Simulation summary

Compound  Space group  Case  Theory  Remark  Change in total supercell magnetisation on introducing a vacancy [μ_B]
norbergite-type Fe₃BO₆  -  neutral iron-site vacancy  r2SCAN+U  -  4
orthorhombic InSbSe₃  Pnma  neutral selenium-site vacancy  r2SCAN+rVV10  -  0.00
orthorhombic Ca₂InN  Cmcm  neutral indium-site vacancy  r²SCAN  -  0.00
cubic AuBi₂  Pa-3  neutral bismuth-site vacancy  r2SCAN+rVV10  -  0.00
rhombohedral Bi₂CdS₄  R-3m  neutral sulfur-site vacancy  HSE06+D3  -  0.00
tetragonal Mn₇InN₂  P4/mmm  neutral nitrogen-site vacancy  r²SCAN  -  1.32
MgZrO3  R-3  neutral O vacancy  r²SCAN  -  0.00
tetragonal NiAs₂O₄  P4₂/mbc  neutral nickel-site vacancy  r2SCAN+U  -  3.75
Ta3Fe3AlSi5  Immm  neutral Ta vacancy  r²SCAN  -  0.05
tetragonal Pd₂InO₄  I4₁/a  neutral oxygen-site vacancy  r²SCAN  -  0.00
Y2WO6  P2/c  neutral W vacancy  r²SCAN  -  0.00
orthorhombic PtGeS  Pca2₁  neutral sulfur-site vacancy  HSE  -  0.00
BaAgO2  Cmcm  neutral O vacancy  r²SCAN  -  0.00
Ba7YO8  Fm-3m  neutral O vacancy  r2SCAN+rVV10  -  0.00
trigonal Ge₂Sb₂Se₅  P-3m1  neutral selenium-site vacancy  r2SCAN+rVV10  -  0.00
kesterite Cu₂ZnSiTe₄  -  neutral tellurium-site vacancy  r2SCAN+rVV10  -  0.00
cubic MnCr₂O₄ (manganese(II) chromite)  Fd-3m  neutral chromium-site vacancy  r²SCAN  -  1.75
monoclinic YBi₃S₆  P2₁/m  neutral bismuth-site vacancy  r2SCAN+rVV10  -  1
V₄AlC₃ MAX phase  -  neutral aluminum-site vacancy  r²SCAN  -  0.00
orthorhombic Cd₃V₂O₈ (cadmium orthovanadate)  Pmc2₁  neutral oxygen-site vacancy  r²SCAN  -  0.00
Mn2Mo3O8  P63mc  neutral Mo vacancy  r²SCAN  -  2
ScZr2N2  Immm  neutral N vacancy  r²SCAN  -  0.00
corundum-type Mg4Ta2O9  P-3c1  neutral O vacancy  r²SCAN  -  0.00
orthorhombic AgMg₂GaS₄  Pmn2₁  neutral magnesium-site vacancy  r²SCAN  -  2
monoclinic Ga₂Si₂O₇  C2/c  neutral gallium-site vacancy  r²SCAN  -  3
Ba4Ru6O19  I23  neutral O vacancy  r²SCAN  -  0.92
tetragonal BaLa₂ZnO₅  I4/mcm  neutral oxygen-site vacancy  r²SCAN  -  0.00
Tb2Ir2Pb  C2/c  neutral Tb vacancy  r²SCAN  4f moments left out  0.00
triclinic Ca₅DyFeTi₅Si₆O₃₀  P1  neutral oxygen-site vacancy  r2SCAN+U  4f moments left out  -2
cubic Ba₂AuBi  Fm-3m  neutral barium-site vacancy  r2SCAN+rVV10  -  0.00
trigonal Sc₂Hf₃N₄  P-3m1  neutral nitrogen-site vacancy  r²SCAN  -  0.53
hexagonal Ho₅Tl₄  P6₃/mcm  neutral thallium-site vacancy  GGA-PBEsol  4f moments left out  0.00